Si on Sn's site in rutile SnO2 (P42/mnm) (charge +1, spin 1/2, about C2v symmetry, nucleus: Sn with 6 O at 2.06 to 2.11 Å, 4.85 Å from the atom with the most spin) was studied in DD-PBE0 on HSE06 geometries (remark: the isotropic part lacks core polarization), where its a_iso(¹¹⁹Sn) equals 8.03 MHz and its axial hyperfine parameter b(¹¹⁹Sn) in A∥ = a + 2b equals 0.36 MHz.